{"formula": "SnPt4Si", "sg": "#166", "xc": "DFT-r2SCAN", "cell volume per atom [Å^3/atom]": 17.1}
{"formula": "La5Sb4Te", "sg": "#71", "xc": "r2SCAN+rVV10", "ρλ along the worst axis [×10⁻¹⁶ Ω m²]": 48.9}
{"formula": "Cd2AgBa", "sg": "#63", "xc": "DFT-r2SCAN", "mean atoms-in-molecules (AIM) basin volume for Ba [Å^3]": 28.6, "mean atoms-in-molecules (AIM) basin volume for Ag [Å^3]": 25.0, "mean atoms-in-molecules (AIM) basin volume for Cd [Å^3]": 28.3}
{"formula": "GeTeSe", "sg": "#1", "xc": "r2SCAN+rVV10", "mdh* [m_0]": 2.6, "NV (300 K) [cm^-3]": 1.1e+20, "energy separation between the two highest valence bands [eV]": 0.47}
{"formula": "LiMnP2S6", "sg": "C2", "xc": "r2SCAN+rVV10", "electron effective mass m* [m_0]": 3.80}
{"formula": "GdTaSi", "sg": "P4/nmm", "xc": "DFT-r2SCAN", "reflectance at a wavelength of 450 nm [%]": 47, "reflectance at a wavelength of 550 nm [%]": 49, "reflectance at a wavelength of 633 nm [%]": 48, "reflectance at a wavelength of 650 nm [%]": 48}
{"formula": "C28H40N2", "sg": "P-1", "xc": "r2SCAN+rVV10", "electron effective mass m* [m_0]": 43.00}
{"formula": "PdIrLa2", "sg": "#11", "xc": "DFT-r2SCAN", "ωp [eV]": 4.14, "vF,rms [×10⁵ m/s]": 5.53, "ρλ [×10⁻¹⁶ Ω m²]": 16.5, "plasma frequency along the direction where it is lowest [eV]": 3.68, "ħω_p (max) [eV]": 4.40, "product of bulk resistivity and mean free path (ρ0λ) along the optimal axis [×10⁻¹⁶ Ω m²]": 14.7}
{"formula": "BaTi2F11", "sg": "Ima2", "xc": "DFT-r2SCAN", "hull distance [meV per atom]": 84, "atomisation energy per atom [eV per atom]": 4.99, "density [g/cm³]": 2.99}
{"formula": "Ag2IBr", "sg": "#122", "xc": "r2SCAN+rVV10", "energy separation between the two highest valence bands [eV]": 0.00}
{"formula": "GaZn2La2", "sg": "#65", "xc": "DFT-r2SCAN", "absorptive part of the interband relative permittivity at 0.5 eV": 57, "absorptive part of the interband relative permittivity at 0.75 eV": 40, "absorptive part of the interband relative permittivity at 1 eV": 33, "absorptive part of the interband relative permittivity at 1.25 eV": 28, "absorptive part of the interband relative permittivity at 1.5 eV": 26, "absorptive part of the interband relative permittivity at 2 eV": 20}
{"formula": "GaRuNi6", "sg": "#69", "xc": "DFT-r2SCAN", "net magnetization [Bohr magnetons per atom]": 0.57}
{"formula": "MoTaZn2O6", "sg": "#11", "xc": "r2SCAN+U", "magnitude of ms(Mo) with SOC [μB]": 1.73}
{"formula": "Sn3Ga2Y3", "sg": "#63", "xc": "DFT-r2SCAN", "mean atoms-in-molecules (AIM) basin volume for Y [Å^3]": 17.3, "mean atoms-in-molecules (AIM) basin volume for Ga [Å^3]": 24.6, "mean atoms-in-molecules (AIM) basin volume for Sn [Å^3]": 30.4}
{"formula": "In7PtBa2", "sg": "#115", "xc": "DFT-r2SCAN", "density of states at the Fermi level with spin-orbit coupling [per eV per atom]": 0.44}
{"formula": "TiPd2Pt3", "sg": "Cmmm", "xc": "DFT-r2SCAN", "B0 [GPa]": 230}